crystal & symmetry & functional & remark & result \\
\hline
GaAl2Sb3 & P3m1 & HSE06@PBE & - & theoretical VBM–CBM gap 1.13 eV \\
BiLi$_{3}$ & P6$_{3}$/mmc, #194 & PET-OMat-S (machine-learned potential) & - & cell volume per atom 21.2 Å3/atom \\
HfZrSnO6 & P3m1 & GW (G0W0 from PBE) & - & theoretical VBM–CBM gap 3.55 eV \\
R8 Si & R-3 & rSCAN & doubtful: it includes the strain energy of another functional's geometry & E − E(diamond structure) 194.9 meV atom⁻¹ \\